Simulation summary

* Cu9 La1 Zn4 (No. 140): r²SCAN magnetic moment per atom 0.00 μB/atom
* Li1 Mg6 N4(110) surface (No. 215): GGA-PBEsol (remark: perhaps lowered by a distortion) surface energy per unit area 0.18 J m-2
* Ca2 Lu3 N4 (No. 166), spin-orbit: if heavy: Ziman's formula (on r2SCAN's electron-phonon coupling, with PBEsol's spin-orbit correction) temperature coefficient of the phonon-limited resistivity at 300 K (r2SCAN, with any spin-orbit correction) 0.436 % per K
* Ag2 Ge1 Hg1 S1 Se3(001) surface (No. 8): r2SCAN+rVV10 (remark: may be polar) surface energy per unit area 0.85 J m-2
* ordered Nb3Sn0.25Ge0.75(201) surface (No. 202): r²SCAN surface energy per unit area 2.10 J m-2
* Al1 Cs1 Fe1 H6 (No. 12): r2SCAN+rVV10 magnetic moment per atom 0.00 μB/atom
* trigonal Mg3Sb2: optB86b-vdW magnetic moment per atom 0.00 μB/atom
* NbCoSn (F-43m), carriers: holes: a thermal average over PBEsol's bands (fitted to HSE06's, with spin-orbit coupling) valence-band conductivity effective mass based on HSE06 bands 0.934 m_e
* Ba4 Bi3 O12 Si1 (No. 148): r²SCAN modulus of rigidity (G) 63 GPa, Young's modulus 163 GPa
* MgNbTe2Cl (P3m1): HSE06+D3 volume 22.8 Å3/atom
* Au1 O2 Y1 (No. 166): DD-r2SCANH with spin-orbit coupling theoretical band-gap energy 3.94 eV
* As2 Cl2 Zn1 (No. 10): Meep, on r2SCAN with the gap of HSE06 WGP extinction ratio at 193 nm 29.7 dB, optical transmission through the wire-grid polarizer (WGP) at 193 nm 29 %
* Cd2Hf(CN2)N2 (P-3m1): r2SCAN, averaged at 300 K, over all directions average effective mass of holes 0.78 m_e
* ordered Ba0.75Sr0.25Si2 (No. 164), spin-orbit: if heavy: linear response in r2SCAN total EPC strength 0.28
* C6 F1 Sr1 (No. 194): r²SCAN formation enthalpy -0.81 eV atom⁻¹
* Ge1 Ni1 O2 (No. 1): r2SCAN+U volume 12.6 Å3/atom
* Be2 Cl1 P1 (No. 122): TASK theoretical min. direct gap minus Eg (TASK mGGA) 0.38 eV
* Ni1 O3 Pb1 (No. 148): r2SCAN+U ρ 8.68 g/cc, energy relative to the most stable decomposition products 44 meV/atom
* ordered Ge0.75Si0.25S2 (No. 111): r2SCAN+rVV10 incompressibility 35 GPa
* Mn2 Sb1 Te1 (No. 187): r²SCAN modulus of rigidity (G) 21 GPa, Young's modulus 55 GPa
* Sr9Mg4AgBi9 (Pmc21): HSE theoretical minimum direct energy gap 0.61 eV
* ordered WTe0.4Se0.4S1.2 (No. 174): HSE06+D3 theoretical band-gap energy 1.05 eV
* TiGeO4 (Cmmm), temperature: 300: Boltzmann equation in PET-MAD, on a structure that the potential relaxed and DFT didn't fractional contribution of the wave-like channel to κph at T = 300 K from the BTE using a machine-learning potential (MLP) 2.98 %, 4-phonon scattering normalised by total scattering for heat-transporting modes at 300 K (phonon Boltzmann equation, MLFF) 8.3 %, phonon mean free path at 50% cumulative lattice thermal conductivity at 300 K (BTE, machine-learning potential) 18.8 nm, a-axis lattice thermal conductivity at 300 K (BTE, machine-learned potential) 14.60 W/mK, phononic thermal conductivity κph parallel to the crystallographic b axis at 300 K from the BTE with a machine learning potential (MLP) 12.12 W/mK, c-axis lattice thermal conductivity at 300 K from the Boltzmann transport equation with a machine-learned potential 25.17 W/mK
* Co1 Na1 O4 Pd1 (No. 74): HSE theoretical band-gap energy 2.55 eV
* Pb2 Sb2 Sn2 Te1 (No. 166): r2SCAN, for the best-conducting or the mean polarisation (remark: above a zero of ε1 at 0.33 eV that is too damped to count) first plasmon energy Ep (best-conducting or mean polarisation) 14.21 eV
* Al7 Zr11 (No. 162), spin-orbit: if heavy: r2SCAN with the coupling to phonons electronic heat capacity coefficient calculated with r2SCAN, after any correction for spin-orbit interaction 58.05 mJ/(mol K²)
* Ag1 Mo9 Na1 Se11 Tl2 (No. 2): HSE magnetic moment per atom 0.00 μB/atom
* Br3 Sr1 (No. 167): r²SCAN volume 31.1 Å3/atom
* layered LiTiO2 (R-3m): r²SCAN incompressibility 131 GPa
* O5 Rb2 Si2 (No. 15), temperature: 300: Boltzmann equation in PET-MAD, on a structure that the potential relaxed and DFT didn't average κL at 300 K (MLIP, BTE) 0.65 W/mK, largest eigenvalue of the κl tensor at 300 K (MLIP + BTE) 0.79 W/mK, lowest principal lattice thermal conductivity (LTC) at 300 K from a phonon BTE calculation with a machine learning potential (MLP) 0.54 W/mK, ratio of κL along the most conductive direction to that along the least conductive at 300 K (Boltzmann transport, ML interatomic potential) 1.47, isotopically pure mean κL at 300 K (MLIP, BTE) 0.66 W/mK, mean relative phonon linewidth at 300 K (BTE, machine-learning potential) 2.99 %
* MgSn(PO4)2 (C2/m): r²SCAN r2SCAN-calculated ε_inf 2.89
* S8 Te6 W7 (No. 174): r2SCAN+rVV10 ρ 8.10 g/cc, cohesive energy 5.22 eV atom⁻¹